Calculated properties

Mo (Im$\bar{3}$m, cubic), Ta_Mo + H_i defect complex, 108-site supercell, pair separation 2.85 Å, 2 common host neighbors, H coordinated by 4 Mo by r2SCAN -> change in the relaxation volume on pairing 0.0 Å³, largest displacement of a host atom 0.08 Å, Bader charge of Ta 0.62 e, shortest Ta-Mo distance 2.75 Å, displacement of Ta off the lattice site 0.01 Å, Bader charge of H -0.53 e
hydroxylated β-Ga2O3(010), with 5.8 terminal OH and 5.8 bridging OH per nm², surface O atom (bonded to 2 H and Ga; donating an H bond to Br; 0.2 Å below the adsorbate-free surface's top heavy atom) beside reacted HBr (split into Br (on Ga) and H (on O)), coverage 0.73 per nm² by r2SCAN+rVV10 (remark: other products may be lower) -> shortest bond length O-H 0.97 Å, longest bond length O-H 0.99 Å, bond length O-Ga 2.04 Å, hydrogen-bond length from H to its acceptor (donated to Br) 2.32 Å
β-Si$_{3}$N$_{4}$, pair made of substitutional B on the Si site and Si on the N site, N site with 3 Si ligands, mean bond length 1.74 Å, net spin moment 1 μB when the charge is -1 and 0 μB when it is -2, metastable geometry at charge -1 by HISS (remark: one charge is never the lowest (negative U); the same atoms are lower as another defect; such values missed their lab check) -> relaxation energy (charge -1, from the geometry of charge -2) 0.97 eV, Huang Rhys factor (charge -1, from the geometry of charge -2) 26, effective phonon energy (charge -1, along the -1/-2 configuration coordinate) 31 meV, relaxation energy (charge -2, from the geometry of charge -1) 0.96 eV, Huang Rhys factor (charge -2, from the geometry of charge -1) 24, effective phonon energy (charge -2, along the -1/-2 configuration coordinate) 33 meV
fluorinated anatase TiO$_{2}$(101) with 5.2 terminal and 5.2 bridging F per nm², etch step *TiF2 + HF(g) → *TiF2-F + H (on 1 O) (HF splitting its H-F bond), simulation cell of 1.16 nm² by r2SCAN+rVV10 -> change in the cell's outward dipole (with the products adsorbed, from the surface before the step) 0.00 e Å
gaseous AsCl2(NEt2), name: dichloro(diethylamino)arsine by binary-encounter-Bethe (BEB) theory on G0W0 levels//ωB97X-D3(BJ) (remark: not checked against measurements) -> electron energy at the peak of the ionization cross section 70 eV
rutile GeO$_{2}$, substitutional Nb on the Ge site by r2SCAN -> distance from the Nb atom to its nearest neighbour, O (charge +1) 1.96 Å, displacement of the Nb atom from the lattice site (charge +1) 0.01 Å
clean TiN(100), surface Ti atom (bonded to 5 N, and to Si of the adsorbate; 0.1 Å below the adsorbate-free surface's top heavy atom) beside reacted SiMeCl3 (split into CH3Cl2Si (on Ti) and Cl (on Ti)), adsorption density 0.86 nm⁻² by PBEsol ΔSCF on r2SCAN+rVV10 geometries (remark: its lab check passed, but had no case like this; its calibration, in a metal, may not carry over; other products may be lower) -> core-level Ti 2p3/2 binding energy (from the Fermi level, calibrated to one measured line) 454.73 eV
clean AlN(10$\bar{1}$0) surface, ordered monolayer of the thiol C6H5F9S (R-SH → RS* + H*, R = 1H,1H,2H,2H-perfluorohexyl, H* on a surface anion), coverage 3.24 molecules nm⁻², 1 per surface cell by BEEF-vdW on rev-vdW-DF2 geometries (remark: this kind of calculation missed its lab check; such changes were mostly too negative) -> change in work function on coating (the step in the vacuum level, with no band bending) 0.73 eV